Calculated properties

According to r²SCAN-D4/SMD//B3LYP-D4, the aqueous cleavage of the Ge-H bond of GeH3-H by water (helped by H3PO4) (3 further explicit waters, etchant at 1 mol/L, direct path with no adduct) (remark: this method missed its lab check) has a G(reactant complex) − G(separated reactants) at 25 °C of 31.6 kJ/mol, an activation free energy ΔG‡ for Ge–H scission with Ge–O bond formation and 2 H transfers at 25 °C (referenced to infinitely separated reactants) of 149.4 kJ/mol and a ΔG$_{PC}$ relative to isolated reactants (T = 25 °C) of 18.8 kJ/mol.
At the HSE06 on r²SCAN geometries level, an In atom (bonded to 5 O; 3.39 Å from the defect) at an O vacancy (charge +2; the missing O was bonded to 1 In and 3 Zn; nearest metals Zn at 1.8 Å, In at 2.5 Å, Zn at 2.5 Å, Zn at 2.6 Å and In at 3.3 Å) in amorphous indium-zinc oxide (1:2 In:Zn) (remark: such values missed their lab check, which had only other elements; a learned potential made the glass; includes a lasting rearrangement of the glass) shows a ¹¹⁵In C_Q of 259 MHz.
According to HSE06 ΔSCF, a Ga atom (bonded to 3 O at 1.77 to 1.95 Å and 1 N at 1.95 Å; 2.4 Å from the defect's centre; 1.2 Å into the amorphous SiO2 from the interface at the N face (000-1) of GaN) at interstitial H (charge +1; 3.4 Å into the amorphous SiO2 from the interface at the N face (000-1) of GaN) in a stack of SiO$_2$/GaN stack with interfaces on the polar GaN faces (remark: atoms' shifts narrowly missed their lab check; one small model of the interface) has a ΔBE (Ga 2p, same atom, with defect minus without) of 1.41 eV.
According to rev-vdW-DF2, an Se/Se-interfaced GaSe-type Ga$_2$SeTe bilayer, atomic planes Te-Ga-Ga-Se-Se-Ga-Ga-Te from the bottom, sliding AbbA BccB to AbbA CaaC (stacking sequence read from the bottom up, capital letters denote anions) (remark: the same calculation in r2SCAN+rVV10 missed its lab check; sensitive to the choice of valence shells) has a shear domain-wall width w from the Frenkel-Kontorova (FK) model of 3.86 nm.